Relaxed structures from a DFT study of these cases:
- (ethylcyclopentadienyl)(pyrrolyl)ruthenium adsorbed on a full inhibitor layer of butanethiol (bound by BuSH → C4H9S* + ½ H2; 6.1 per nm²) on bare Cu(111)
- the reaction Ru(EtCp)(NC4H4) → C11H12NRu* + H* (by C-H scission; Ru(EtCp)(NC4H4) = (ethylcyclopentadienyl)(pyrrolyl)ruthenium) at a full inhibitor layer of butanethiol (bound by BuSH → C4H9S* + ½ H2; 6.1 per nm²) on bare Cu(111)
- the reaction [C4H9S]* + Ru(EtCp)(NC4H4) → EtCp* + [C4H9S]Ru(NC4H4) (Ru(EtCp)(NC4H4) = (ethylcyclopentadienyl)(pyrrolyl)ruthenium) at a full inhibitor layer of butanethiol (bound by BuSH → C4H9S* + ½ H2; 6.1 per nm²) on bare Cu(111)
- (ethylcyclopentadienyl)(pyrrolyl)ruthenium adsorbed on a full inhibitor layer of butanethiol (bound by BuSH → C4H9S* + ½ H2; 6.1 per nm²), less one molecule per cell, on bare Cu(111)
- the reaction [C4H9S]* + Ru(EtCp)(NC4H4) → EtCp* + [C4H9S]Ru(NC4H4) (Ru(EtCp)(NC4H4) = (ethylcyclopentadienyl)(pyrrolyl)ruthenium) at a full inhibitor layer of butanethiol (bound by BuSH → C4H9S* + ½ H2; 6.1 per nm²), less one molecule per cell, on bare Cu(111)
- the reaction Ru(EtCp)(NC4H4) → C11H12NRu* + H* (by C-H scission; Ru(EtCp)(NC4H4) = (ethylcyclopentadienyl)(pyrrolyl)ruthenium) at a full inhibitor layer of butanethiol (bound by BuSH → C4H9S* + ½ H2; 6.1 per nm²), less one molecule per cell, on bare Cu(111)

They can include metastable forms and reference structures, such as a clean host or a free molecule. Learned potentials proposed many of the starting structures, and made any amorphous part.

A slab (C43Cu108H85NRuS8), relaxed in r2SCAN+rVV10 with the first 54 atoms held:
246
Lattice="13.0813 0 0 -6.5407 11.3288 0 0 0 30" pbc="T T F"
Cu 2.907 0 6
Cu 7.267 0 6
Cu 11.628 0 6
Cu 0.727 1.259 6
Cu 5.087 1.259 6
Cu 9.448 1.259 6
Cu -1.454 2.518 6
Cu 2.907 2.518 6
Cu 7.267 2.518 6
Cu 0.727 3.776 6
Cu 5.087 3.776 6
Cu 9.448 3.776 6
Cu -1.454 5.035 6
Cu 2.907 5.035 6
Cu 7.267 5.035 6
Cu -3.634 6.294 6
Cu 0.727 6.294 6
Cu 5.087 6.294 6
Cu -1.454 7.553 6
Cu 2.907 7.553 6
Cu 7.267 7.553 6
Cu -3.634 8.811 6
Cu 0.727 8.811 6
Cu 5.087 8.811 6
Cu -5.814 10.07 6
Cu -1.453 10.07 6
Cu 2.907 10.07 6
Cu 1.454 0 8.056
Cu 5.814 0 8.056
Cu 10.174 0 8.056
Cu -0.727 1.259 8.056
Cu 3.634 1.259 8.056
Cu 7.994 1.259 8.056
Cu 1.454 2.518 8.056
Cu 5.814 2.518 8.056
Cu 10.174 2.518 8.056
Cu -0.727 3.776 8.056
Cu 3.634 3.776 8.056
Cu 7.994 3.776 8.056
Cu -2.907 5.035 8.056
Cu 1.454 5.035 8.056
Cu 5.814 5.035 8.056
Cu -0.727 6.294 8.056
Cu 3.634 6.294 8.056
Cu 7.994 6.294 8.056
Cu -2.907 7.553 8.056
Cu 1.454 7.553 8.056
Cu 5.814 7.553 8.056
Cu -5.087 8.811 8.056
Cu -0.727 8.811 8.056
Cu 3.634 8.811 8.056
Cu -2.907 10.07 8.056
Cu 1.454 10.07 8.056
Cu 5.814 10.07 8.056
Cu 2.173 1.247 10.135
Cu 6.533 1.241 10.133
Cu 10.889 1.248 10.137
Cu -0.013 2.502 10.075
Cu 4.361 2.519 10.108
Cu 8.725 2.524 10.112
Cu 2.184 3.746 10.086
Cu 6.527 3.745 10.1
Cu 10.888 3.758 10.129
Cu -0.043 5.021 10.097
Cu 4.36 5.022 10.098
Cu 8.713 5.015 10.104
Cu -2.187 6.287 10.11
Cu 2.183 6.297 10.086
Cu 6.526 6.299 10.103
Cu -0.012 7.542 10.077
Cu 4.359 7.521 10.11
Cu 8.709 7.542 10.076
Cu -2.191 8.799 10.137
Cu 2.17 8.801 10.137
Cu 6.525 8.807 10.135
Cu -4.361 10.066 10.095
Cu 0.004 10.063 10.105
Cu 4.36 10.066 10.092
Cu -2.174 11.308 10.094
Cu 2.182 11.314 10.1
Cu 6.545 11.313 10.102
Cu 0.739 1.283 12.149
Cu 5.088 1.265 12.14
Cu 9.463 1.274 12.149
Cu 7.271 2.567 12.147
Cu 0.739 3.788 12.079
Cu 2.876 5.02 12.084
Cu 7.268 5.021 12.088
Cu 0.739 6.251 12.076
Cu 9.417 6.312 12.094
Cu -3.629 8.784 12.141
Cu 5.078 8.776 12.142
Cu -5.807 10.109 12.146
Cu 2.911 10.107 12.138
Cu -3.624 11.264 12.134
Cu 5.092 11.256 12.145
Cu -1.432 2.554 12.15
Cu 2.889 2.594 12.177
Cu 5.104 3.758 12.188
Cu 9.449 3.779 12.235
Cu -1.416 5.021 12.203
Cu 5.099 6.276 12.194
Cu 2.884 7.446 12.177
Cu -1.445 7.473 12.159
Cu 7.255 7.478 12.154
Cu 0.731 8.757 12.154
Cu -1.447 10.102 12.153
Cu 0.73 11.258 12.152
S 3.545 1.236 13.889
S 7.96 1.202 13.9
S 12.334 1.169 13.917
S -0.771 8.822 13.918
S 3.536 8.781 13.896
S 7.942 8.777 13.9
S -2.817 5.035 14.007
S 5.016 5.007 14.07
H 0.098 5.771 14.543
H 0.415 4.062 14.702
H 7.069 4.092 14.992
H 7.086 5.864 15.013
H -1.828 3.165 15.118
H 5.35 7.817 15.146
H 0.944 0.085 15.242
H 5.372 2.121 15.176
C 6.469 4.981 15.211
H -3.343 7.848 15.21
H 5.31 0.35 15.251
C 4.712 1.263 15.322
H 9.875 1.663 15.282
H 1.068 1.845 15.349
C 0.276 4.983 15.286
H 1.056 8.084 15.307
C -3.988 8.719 15.35
C 4.713 8.688 15.321
H -3.371 9.62 15.294
H 5.334 9.585 15.264
H 0.938 9.846 15.26
H 2.935 11.272 15.278
C 9.057 0.95 15.369
C 0.371 1.005 15.387
H 2.4 5.409 15.39
C 0.364 8.925 15.38
C -2.134 4.147 15.483
C 1.546 5.285 16.062
H 10.102 4.031 16.168
C -0.961 4.834 16.162
C 8.267 1.145 16.647
C 3.939 1.351 16.624
H 7.758 2.115 16.609
H 3.368 2.288 16.637
C 5.938 4.968 16.636
H -1.267 5.81 16.559
H 1.444 6.204 16.648
H 7.66 7.75 16.612
C -4.79 8.644 16.634
C 3.958 8.59 16.633
H 11.95 0.149 16.667
H 7.473 0.393 16.707
H 3.204 0.538 16.669
C -0.435 0.994 16.672
H -1.055 1.895 16.722
H 3.382 7.657 16.652
H -1.049 7.995 16.696
C -0.435 8.902 16.668
H 3.226 9.404 16.699
H -5.479 9.495 16.683
H -1.143 9.74 16.672
H 5.275 4.103 16.763
H 1.785 4.479 16.764
H 5.305 5.849 16.792
H -0.702 4.216 17.036
H 7.657 4.04 17.542
H 7.702 5.789 17.559
C 7.033 4.93 17.694
H 5.414 0.346 17.825
C 4.846 1.282 17.848
H 9.903 1.867 17.838
H 5.591 2.084 17.796
H -3.226 7.77 17.829
H 5.618 7.833 17.777
C 4.888 8.647 17.841
H 5.475 9.572 17.801
H 1.058 0.025 17.891
H 9.696 0.13 17.901
C 0.452 0.938 17.912
C 9.144 1.078 17.893
H 1.169 1.766 17.871
H 1.143 8.121 17.918
C -3.908 8.628 17.878
C 0.442 8.963 17.916
H -3.268 9.518 17.878
H 1.066 9.863 17.881
H 9.675 4.996 18.557
H 0.381 6.037 18.792
H -1.788 4.473 19.044
C 6.465 4.929 19.107
H 3.345 0.569 19.242
C -0.349 0.998 19.207
C 8.347 1.219 19.183
C 4.071 1.382 19.154
H 7.811 2.172 19.211
H 3.52 2.325 19.206
H 3.562 7.639 19.236
H 7.78 7.654 19.232
C -4.713 8.573 19.171
C 4.139 8.563 19.162
C -0.372 8.951 19.204
H -5.411 9.412 19.236
H 12.043 0.153 19.283
H 7.605 0.422 19.279
H -0.946 1.914 19.254
H 1.037 3.425 19.266
H 5.802 4.073 19.262
H 5.877 5.832 19.293
H -0.999 8.056 19.257
H 3.428 9.388 19.269
H -1.037 9.819 19.26
C 10.272 4.636 19.395
C 1.003 5.645 19.583
H 9.862 3.671 19.702
C 1.358 4.288 19.827
H 7.255 4.88 19.861
H 4.736 1.333 20.019
H -4.062 8.612 20.048
H 4.823 8.6 20.014
H 0.302 0.982 20.085
H 8.997 1.175 20.061
H 0.275 8.943 20.081
H -2.547 6.63 20.173
C -2.818 5.637 20.542
N 1.609 6.493 20.492
H 9.243 5.735 20.937
C 2.23 4.307 20.953
C 2.352 5.676 21.326
H 2.709 3.462 21.421
Ru 0.272 5.127 21.54
H -1.752 3.043 21.578
C -1.896 5.281 21.664
C -1.48 3.969 22.063
H 2.953 6.102 22.115
H -1.389 7.281 22.526
C -1.292 6.206 22.576
C -0.635 4.089 23.211
C -0.521 5.476 23.531
H -0.167 3.274 23.741
H 0.05 5.898 24.344

A slab (C43Cu108H85NRuS8), relaxed in r2SCAN+rVV10 with the first 54 atoms held:
246
Lattice="13.0813 0 0 -6.5407 11.3288 0 0 0 30" pbc="T T F"
Cu 2.907 0 6
Cu 7.267 0 6
Cu 11.628 0 6
Cu 0.727 1.259 6
Cu 5.087 1.259 6
Cu 9.448 1.259 6
Cu -1.454 2.518 6
Cu 2.907 2.518 6
Cu 7.267 2.518 6
Cu 0.727 3.776 6
Cu 5.087 3.776 6
Cu 9.448 3.776 6
Cu -1.454 5.035 6
Cu 2.907 5.035 6
Cu 7.267 5.035 6
Cu -3.634 6.294 6
Cu 0.727 6.294 6
Cu 5.087 6.294 6
Cu -1.454 7.553 6
Cu 2.907 7.553 6
Cu 7.267 7.553 6
Cu -3.634 8.811 6
Cu 0.727 8.811 6
Cu 5.087 8.811 6
Cu -5.814 10.07 6
Cu -1.453 10.07 6
Cu 2.907 10.07 6
Cu 1.454 0 8.056
Cu 5.814 0 8.056
Cu 10.174 0 8.056
Cu -0.727 1.259 8.056
Cu 3.634 1.259 8.056
Cu 7.994 1.259 8.056
Cu 1.454 2.518 8.056
Cu 5.814 2.518 8.056
Cu 10.174 2.518 8.056
Cu -0.727 3.776 8.056
Cu 3.634 3.776 8.056
Cu 7.994 3.776 8.056
Cu -2.907 5.035 8.056
Cu 1.454 5.035 8.056
Cu 5.814 5.035 8.056
Cu -0.727 6.294 8.056
Cu 3.634 6.294 8.056
Cu 7.994 6.294 8.056
Cu -2.907 7.553 8.056
Cu 1.454 7.553 8.056
Cu 5.814 7.553 8.056
Cu -5.087 8.811 8.056
Cu -0.727 8.811 8.056
Cu 3.634 8.811 8.056
Cu -2.907 10.07 8.056
Cu 1.454 10.07 8.056
Cu 5.814 10.07 8.056
Cu 2.172 1.247 10.134
Cu 6.53 1.24 10.127
Cu 10.887 1.247 10.133
Cu -0.013 2.504 10.071
Cu 4.36 2.521 10.109
Cu 8.715 2.512 10.092
Cu 2.184 3.746 10.087
Cu 6.528 3.743 10.101
Cu 10.891 3.753 10.103
Cu -0.041 5.022 10.088
Cu 4.361 5.021 10.099
Cu 8.718 5.023 10.113
Cu -2.192 6.292 10.102
Cu 2.184 6.295 10.086
Cu 6.526 6.298 10.099
Cu -0.013 7.539 10.076
Cu 4.359 7.521 10.109
Cu 8.716 7.531 10.093
Cu -2.192 8.798 10.135
Cu 2.169 8.796 10.134
Cu 6.528 8.804 10.129
Cu -4.36 10.066 10.088
Cu 0 10.057 10.096
Cu 4.362 10.064 10.089
Cu -2.177 11.309 10.091
Cu 2.182 11.306 10.089
Cu 6.543 11.311 10.094
Cu 0.729 1.288 12.141
Cu 5.093 1.268 12.134
Cu 9.45 1.253 12.136
Cu 0.734 3.795 12.077
Cu 2.873 5.022 12.088
Cu 7.275 5.023 12.083
Cu 0.734 6.25 12.077
Cu 7.263 7.479 12.148
Cu -3.63 8.798 12.137
Cu 5.086 8.777 12.137
Cu -5.807 10.121 12.135
Cu -1.446 10.109 12.147
Cu 2.913 10.104 12.133
Cu -3.627 11.275 12.132
Cu 0.735 11.251 12.128
Cu 5.093 11.261 12.139
Cu -1.437 2.566 12.151
Cu 2.884 2.595 12.182
Cu 7.268 2.567 12.156
Cu 9.447 3.733 12.154
Cu 5.1 3.765 12.191
Cu -1.439 5.025 12.155
Cu -3.635 6.318 12.161
Cu 5.099 6.281 12.19
Cu 2.883 7.447 12.178
Cu -1.438 7.482 12.154
Cu 0.729 8.758 12.151
S 3.585 1.243 13.89
S 7.913 1.249 13.893
S 12.287 1.224 13.905
S -0.786 8.819 13.92
S 3.553 8.807 13.888
S 7.917 8.797 13.89
S -2.903 5.035 13.959
S 5.104 5.027 14.077
H -0.091 4.16 14.616
H -0.061 5.912 14.593
H 7.216 4.157 14.905
H 7.208 5.928 14.887
C 6.616 5.042 15.139
H 0.996 0.297 15.219
H 5.424 0.465 15.229
H 9.795 0.571 15.231
H 1.042 2.063 15.222
H 5.299 2.235 15.236
H 9.617 2.333 15.189
C -0.333 5.048 15.215
H -3.452 7.804 15.246
H -3.314 9.57 15.221
H 5.404 9.62 15.189
H 0.985 9.767 15.244
C 0.386 1.197 15.329
C 4.733 1.305 15.338
C 9.078 1.391 15.322
H 5.261 7.854 15.268
H 1.015 8.001 15.301
C -4.013 8.738 15.337
C 4.705 8.793 15.333
C 0.365 8.876 15.37
C -1.821 5.079 15.479
H 2.276 4.159 15.586
H 2.282 5.908 15.574
H -2.114 5.99 16.011
H -2.14 4.221 16.079
C 1.996 5.039 16.175
C 0.505 5.052 16.489
H 3.333 0.34 16.646
C -0.388 1.223 16.631
C 3.949 1.248 16.634
C 8.311 1.344 16.628
H -1.047 2.099 16.642
H 7.55 2.132 16.635
C 6.179 5.055 16.593
C -4.798 8.816 16.631
C 3.928 8.912 16.63
H 3.337 9.836 16.618
H 12.035 0.348 16.683
H 7.766 0.396 16.697
H 3.254 2.094 16.672
H -1.087 8.022 16.698
H 7.538 8.013 16.657
H 3.209 8.089 16.702
C -0.431 8.899 16.66
H -5.366 9.753 16.656
H -1.094 9.773 16.659
H 5.547 4.18 16.787
H 5.536 5.927 16.769
H 0.235 4.177 17.095
H 2.603 5.049 17.085
H 0.26 5.927 17.102
H 7.991 4.207 17.397
H 7.968 5.955 17.387
C 7.344 5.073 17.576
H 5.568 0.446 17.812
H 9.99 0.711 17.815
C 9.229 1.499 17.836
H 1.2 2.119 17.762
H 9.777 2.446 17.751
H -3.316 7.8 17.816
H -3.162 9.539 17.825
H 5.578 9.702 17.773
H 1.17 0.377 17.858
C 0.524 1.261 17.852
C 4.849 1.271 17.866
H 5.447 2.189 17.859
H 1.1 8.037 17.909
H 5.407 7.965 17.873
C -3.898 8.729 17.859
C 0.455 8.922 17.901
C 4.836 8.9 17.856
H 1.123 9.79 17.857
H -3.037 5.598 18.628
C 6.859 5.074 19.02
H -1.337 5.256 19
H 1.336 3.911 19.127
H 3.481 0.256 19.214
C 4.055 1.186 19.162
C -0.257 1.348 19.155
C 8.476 1.455 19.158
H 3.346 2.014 19.236
H -0.892 2.239 19.161
H 7.737 2.258 19.217
H 6.241 4.195 19.226
H 6.243 5.954 19.227
H 7.703 7.956 19.245
C -4.675 8.789 19.166
C -0.36 8.954 19.186
C 4.054 9.044 19.154
H -5.255 9.715 19.239
H -1.038 9.812 19.209
H 3.508 9.992 19.181
H 7.943 0.507 19.276
H 12.176 0.476 19.286
H -0.959 8.045 19.279
H 3.323 8.239 19.254
H 10.482 4.076 19.39
C -2.363 5.143 19.356
H 7.69 5.072 19.729
N 1.323 5.935 19.83
C 1.669 4.597 19.891
H 4.71 1.223 20.036
H 0.407 1.409 20.022
H 9.154 1.563 20.009
H -4.007 8.746 20.03
H 4.713 9.012 20.025
H 0.282 9.013 20.068
C -2.524 5.788 20.727
H -2.328 6.862 20.658
C 1.929 6.525 20.926
C 2.51 4.33 21.009
H 9.517 5.693 21.062
H 1.837 7.585 21.1
H -1.521 3.031 21.266
H 2.937 3.379 21.284
Ru 0.542 5.057 21.679
C 2.679 5.575 21.676
C -1.635 5.21 21.781
C -1.247 3.84 21.925
H 3.264 5.767 22.562
C -1.049 5.933 22.87
H -1.156 6.994 23.042
C -0.421 3.722 23.085
H 0.027 2.813 23.456
C -0.301 5.02 23.673
H 0.258 5.263 24.564

A slab (C32Cu108H72S8), relaxed in r2SCAN+rVV10 with the first 54 atoms held:
220
Lattice="13.0813 0 0 -6.5407 11.3288 0 0 0 27.5" pbc="T T F"
Cu 2.907 0 6
Cu 7.267 0 6
Cu 11.628 0 6
Cu 0.727 1.259 6
Cu 5.087 1.259 6
Cu 9.448 1.259 6
Cu -1.454 2.518 6
Cu 2.907 2.518 6
Cu 7.267 2.518 6
Cu 0.727 3.776 6
Cu 5.087 3.776 6
Cu 9.448 3.776 6
Cu -1.454 5.035 6
Cu 2.907 5.035 6
Cu 7.267 5.035 6
Cu -3.634 6.294 6
Cu 0.727 6.294 6
Cu 5.087 6.294 6
Cu -1.454 7.553 6
Cu 2.907 7.553 6
Cu 7.267 7.553 6
Cu -3.634 8.811 6
Cu 0.727 8.811 6
Cu 5.087 8.811 6
Cu -5.814 10.07 6
Cu -1.453 10.07 6
Cu 2.907 10.07 6
Cu 1.454 0 8.055
Cu 5.814 0 8.055
Cu 10.174 0 8.055
Cu -0.727 1.259 8.055
Cu 3.634 1.259 8.055
Cu 7.994 1.259 8.055
Cu 1.454 2.518 8.055
Cu 5.814 2.518 8.055
Cu 10.174 2.518 8.055
Cu -0.727 3.776 8.055
Cu 3.634 3.776 8.055
Cu 7.994 3.776 8.055
Cu -2.907 5.035 8.055
Cu 1.454 5.035 8.055
Cu 5.814 5.035 8.055
Cu -0.727 6.294 8.055
Cu 3.634 6.294 8.055
Cu 7.994 6.294 8.055
Cu -2.907 7.553 8.055
Cu 1.454 7.553 8.055
Cu 5.814 7.553 8.055
Cu -5.087 8.811 8.055
Cu -0.727 8.811 8.055
Cu 3.634 8.811 8.055
Cu -2.907 10.07 8.055
Cu 1.454 10.07 8.055
Cu 5.814 10.07 8.055
Cu 2.17 1.248 10.142
Cu 6.53 1.24 10.13
Cu 10.887 1.247 10.14
Cu -0.013 2.503 10.076
Cu 4.359 2.522 10.114
Cu 8.716 2.513 10.095
Cu 2.186 3.746 10.09
Cu 6.527 3.743 10.104
Cu 10.892 3.753 10.106
Cu -0.04 5.022 10.09
Cu 4.361 5.022 10.103
Cu 8.72 5.024 10.112
Cu -2.19 6.294 10.104
Cu 2.185 6.297 10.088
Cu 6.524 6.3 10.1
Cu -0.012 7.539 10.078
Cu 4.36 7.521 10.116
Cu 8.716 7.534 10.093
Cu -2.192 8.798 10.139
Cu 2.17 8.797 10.138
Cu 6.528 8.807 10.135
Cu -4.361 10.068 10.094
Cu 0.001 10.059 10.099
Cu 4.362 10.064 10.094
Cu -2.178 11.311 10.096
Cu 2.183 11.308 10.094
Cu 6.543 11.312 10.102
Cu 5.093 1.272 12.142
Cu 9.448 1.255 12.147
Cu 0.735 3.794 12.079
Cu 2.874 5.023 12.091
Cu 7.278 5.024 12.075
Cu 0.737 6.25 12.079
Cu 7.261 7.48 12.147
Cu -3.627 8.799 12.142
Cu 5.085 8.776 12.146
Cu -5.808 10.12 12.147
Cu -1.446 10.112 12.149
Cu 2.914 10.103 12.138
Cu -3.628 11.277 12.141
Cu 0.736 11.252 12.136
Cu 5.093 11.262 12.147
Cu 0.726 1.289 12.155
Cu -1.438 2.567 12.156
Cu 2.883 2.597 12.19
Cu 7.268 2.569 12.155
Cu 9.447 3.735 12.159
Cu 5.098 3.771 12.204
Cu -1.435 5.026 12.155
Cu -3.636 6.321 12.159
Cu 5.098 6.276 12.204
Cu 2.884 7.447 12.184
Cu -1.435 7.483 12.16
Cu 0.729 8.758 12.154
S 3.585 1.246 13.897
S 7.902 1.245 13.9
S 12.278 1.226 13.917
S -0.793 8.82 13.924
S 3.552 8.801 13.897
S 7.929 8.791 13.894
S -2.889 5.034 13.955
S 5.131 5.024 14.103
H -0.082 4.135 14.626
H -0.057 5.886 14.591
H 7.284 4.132 14.785
H 7.293 5.903 14.774
C 6.71 5.023 15.061
H 0.987 0.304 15.237
H 9.761 0.494 15.234
H 9.615 2.259 15.245
C -0.327 5.026 15.219
H 5.285 7.838 15.246
H -3.323 9.591 15.237
H 5.387 9.61 15.225
H 1 9.732 15.245
H 5.399 0.455 15.259
C 9.057 1.324 15.343
H 1.016 2.07 15.258
H 5.292 2.227 15.261
H -3.438 7.824 15.268
H 1.004 7.966 15.288
C 4.708 8.761 15.341
C 0.367 1.197 15.351
C 4.716 1.303 15.359
C -4.012 8.75 15.351
C 0.367 8.849 15.366
C -1.815 5.055 15.48
H 2.277 4.155 15.569
H 2.284 5.903 15.56
H -2.108 5.959 16.023
H -2.136 4.189 16.066
C 2.004 5.033 16.163
C 0.515 5.041 16.489
C 6.402 5.034 16.547
C -0.416 1.201 16.649
C 8.277 1.249 16.64
C -4.803 8.825 16.642
C 3.927 8.819 16.64
H 3.298 9.719 16.645
H 7.698 0.318 16.663
H 12.016 0.318 16.682
H 3.294 0.357 16.659
C 3.924 1.255 16.65
H -1.086 2.069 16.666
H 3.241 2.111 16.689
H 7.542 2.061 16.674
H -1.099 8.014 16.692
H 3.243 7.965 16.69
H 7.551 8.006 16.675
C -0.42 8.874 16.662
H -5.39 9.75 16.656
H -1.06 9.765 16.681
H 5.783 4.164 16.798
H 5.791 5.914 16.785
H 0.258 4.173 17.109
H 2.624 5.036 17.064
H 0.263 5.926 17.086
H 8.27 4.156 17.163
H 8.277 5.905 17.152
C 7.661 5.035 17.408
H 5.525 0.421 17.826
H 9.925 0.515 17.812
H 1.122 2.115 17.842
H 9.751 2.254 17.843
H -3.163 9.574 17.816
H 5.534 9.66 17.803
H 1.165 0.37 17.85
C 0.483 1.226 17.88
C 4.822 1.26 17.884
C 9.181 1.318 17.867
H 5.439 2.165 17.879
H -3.331 7.834 17.861
H 5.447 7.917 17.868
H 1.108 7.962 17.869
C -3.904 8.77 17.873
C 4.831 8.822 17.869
C 0.478 8.857 17.895
H 1.168 9.707 17.854
C 7.331 5.046 18.895
H 3.429 0.274 19.227
H 7.853 0.278 19.234
C -0.308 1.213 19.181
C 4.035 1.184 19.186
C 8.409 1.218 19.175
H -0.97 2.081 19.244
H 6.734 4.172 19.167
H 6.742 5.93 19.156
C -4.682 8.878 19.178
C -0.314 8.894 19.195
C 4.049 8.908 19.172
H -5.241 9.817 19.227
H 3.445 9.819 19.211
H 12.149 0.318 19.254
H 3.356 2.034 19.284
H 7.686 2.032 19.265
H -0.977 8.028 19.273
H 3.368 8.059 19.276
H 7.679 8.063 19.273
H -0.938 9.79 19.252
H 8.23 5.046 19.515
H 9.077 1.266 20.038
H -4.017 8.841 20.043
H 4.714 8.912 20.038
H 0.352 1.231 20.051
H 4.698 1.182 20.053
H 0.347 8.89 20.064
